Compound, Space group, Case, Method, "Computed direct gap Eg,dir [eV]"
ordered AlP₀.₆As₀.₄, "R3m, rhombohedral", -, PBEsol, 2.222
As1 F1 Mg2, "R3̄m, rhombohedral", P = 10 GPa, HSE06, 2.569